Relaxed structures from a DFT study of the aqueous cleavage of the Ge-Ge bond of GeH2(GeH3)-GeH3 (a cluster model of germanium) by HF2⁻; 6 further explicit waters

They can include metastable forms and fragments. Learned potentials proposed many of the starting structures.

The reactants' complex (2 F, 3 Ge, 21 H and 6 O atoms, charge -1, singlet), relaxed in B3LYP-D4 in a continuum of water:
32
pbc="F F F"
Ge 1.129 -3.389 -0.729
Ge -0.609 -2.13 -1.883
Ge 0.274 -0.595 -3.554
F 0.074 4.159 3.973
F -0.063 2.454 2.369
O -1.046 -1.431 2.127
O 1.223 0.067 2.399
O -2.254 1.058 1.614
O 2.257 0.455 -0.154
O -1.958 1.63 -1.053
O 0.551 2.589 -0.267
H 1.898 -4.274 -1.733
H 2.14 -2.451 -0.042
H 0.515 -4.307 0.349
H -1.452 -1.348 -0.852
H -1.564 -3.127 -2.579
H -0.858 0.26 -4.164
H 0.947 -1.386 -4.695
H 1.322 0.357 -2.946
H -1.511 1.615 1.941
H -0.174 -0.965 2.211
H -0.994 -1.907 1.284
H 0.788 0.947 2.477
H 1.653 0.104 1.513
H 0.015 3.421 3.278
H -1.94 0.139 1.774
H 1.934 -0.23 -0.759
H 1.65 1.226 -0.293
H -1.877 0.794 -1.537
H -2.133 1.361 -0.114
H -0.297 2.272 -0.656
H 0.36 2.629 0.699

The products' complex (2 F, 3 Ge, 21 H and 6 O atoms, charge -1, singlet), relaxed in B3LYP-D4 in a continuum of water:
32
pbc="F F F"
Ge 3.197 1.197 -1.18
Ge 1.333 -0.355 -1.185
Ge -0.699 3.05 -0.03
F 2.123 -1.203 0.549
F 0.491 0.344 -2.824
O -1.715 -1.128 -2.999
O 1.402 0.382 2.555
O 0.097 -2.88 1.192
O -2.831 -0.269 1.167
O -2.077 -2.309 -0.486
O -0.942 -1.055 3.07
H 3.093 2.225 -2.324
H 4.525 0.426 -1.334
H 3.238 1.954 0.163
H 0.072 -0.046 -0.371
H 1.452 -1.749 -1.817
H -1.77 2.164 -0.691
H -0.384 2.507 1.374
H 0.576 3.046 -0.886
H -2.476 -0.538 -3.107
H -0.928 -0.529 -2.992
H -1.234 4.489 0.094
H 1.134 1.214 2.135
H 1.716 -0.184 1.806
H -0.298 -2.348 1.922
H 0.891 -2.355 0.941
H -2.541 0.555 0.746
H -2.596 -0.981 0.516
H -1.848 -1.915 -1.359
H -1.229 -2.526 -0.034
H -1.619 -0.7 2.448
H -0.152 -0.481 2.941

An intermediate (2 F, 3 Ge, 21 H and 6 O atoms, charge -1, singlet), relaxed in B3LYP-D4 in a continuum of water:
32
pbc="F F F"
Ge 1.283 2.916 1.345
Ge -0.517 1.287 1.23
Ge -1.375 2.89 -1.966
F 0.464 -2.075 -1.894
F -0.101 0.215 2.75
O 1.271 -2.536 0.323
O -2.031 -1.233 -1.876
O 1.764 0.263 -1.906
O -2.908 -1.984 0.587
O 2.688 -0.362 0.564
O -0.624 -2.339 2.039
H 2.068 2.914 0.023
H 2.234 2.582 2.512
H 0.679 4.316 1.57
H -0.466 0.165 0.196
H -1.929 1.686 1.687
H 0.053 2.286 -2.408
H -2.12 1.475 -2.18
H -1.081 2.562 -0.393
H 0.88 -2.368 -0.663
H 0.496 -2.48 1
H 1.874 -1.739 0.501
H -1.992 -0.259 -1.953
H -1.085 -1.531 -1.901
H 1.243 -0.574 -1.987
H 1.106 0.981 -1.993
H -2.616 -1.669 -0.309
H -3.405 -1.242 0.964
H 2.416 -0.001 -0.322
H 3.649 -0.473 0.516
H -0.445 -1.447 2.414
H -1.471 -2.226 1.533
